Simulation summary

Crystal	Space group	Case	Functional	Remark	Result
ZnIn2S4	-	sheet	HSE12s	doubtful	valence band maximum below the vacuum level 4.31 eV
IrNi4	I4/m	(110) surface, 11.9 Å film	GGA-PBEsol	-	avg. NN distance r<sub>NN</sub> 2.444 Å; z<sub>max</sub> − z<sub>min</sub> of the slab's atomic positions 10.83 Å; minimum distance between any two atoms 2.404 Å
Rh (rhodium metal)	-	(0001)-oriented slab, thickness ≈ 13 Å, Pd substituted for the outermost Rh	r²SCAN	-	electronic density of states near the Fermi level (within about 0.2 eV) 1.674 states/eV per atom
Mo<sub>2</sub>S<sub>5</sub>Se<sub>3</sub>Sn<sub>2</sub>	Cm, No. 8	-	HISS	-	calculated bandgap energy 1.14 eV
Ce<sub>2</sub>Fe<sub>2</sub>O<sub>3</sub>S<sub>2</sub>(100)	I4/mmm, No. 139	slab thickness = 5.8 Å	GGA-PBEsol	-	electronic density of states near the Fermi level (within about 0.2 eV) 1.358 states/eV per atom; electron spin polarization in an energy window around E<sub>F</sub> -91.72 %; maximum atom-resolved spin moment 2.852 μ_B
Al<sub>2</sub>In<sub>4</sub>P<sub>5</sub>Sb	P1, No. 1	-	DFT-LDA	-	calculated largest energy gap near the Fermi level 0.376 eV; calculated electronic gap between occupied and empty levels 0.376 eV
HfGeO<sub>4</sub> (hafnium germanate)	I4<sub>1</sub>/a, No. 88	Ru dopant on a Hf site (RuHf), site fraction 1/4	HSEsol	-	calculated electronic gap between occupied and empty levels 2.172 eV; total magnetization of the cell 2 μ_B; maximum atom-resolved spin moment 1.368 μ_B
Sc4As3Te	P63/mmc	-	GGA-PBEsol	-	electronic density of states near the Fermi level (within about 0.4 eV) 0.294 states/eV per atom
NbPtS2Te2	-	sheet	DFT-LDA	doubtful	E<sub>vac</sub> − E<sub>F</sub> 4.73 eV
Ba2AuN	R-3m	(11-20) surface, 14.0 Å film	WC	-	E<sub>vac</sub> − E<sub>CBM</sub> 1.69 eV
Hg<sub>2</sub>SSe	I-42d, No. 122	-	MACE-MPA-0 (machine-learned potential)	-	volume 29.0 Å³ per atom
InBi (indium bismuthide)	Pmmn, No. 59	(010) face, slab thickness = 14.1 Å	HSE	-	calculated bandgap energy 0.00 eV